Computed values

O8V2W in P1, Cm order with 50% unlike pairs / HSE06 hybrid DFT (remark: doubtful: it includes the strain energy of another functional's geometry) / energy relative to the Cm order with 20% unlike pairs 30.87 meV/atom